Calculated properties

r2SCAN+rVV10 predicts that a surface Ru atom (bonded to 2 H and 9 Ru; level with the adsorbate-free surface's top heavy atom; one of 2 alike) beside reacted 3-hexyne (turned into C6H11 (with H from the slab, on H and Ru)) on H_fcc/Ru(0001) at θ_H = 1 (coverage 0.99 per nm²) (remark: other products may be lower) has a min. Ru-H bond distance of 1.89 Å, a maximum Ru–H bond length of 1.91 Å, a smallest bond length d(Ru–Ru) of 2.58 Å and a longest Ru–Ru bond of 2.72 Å.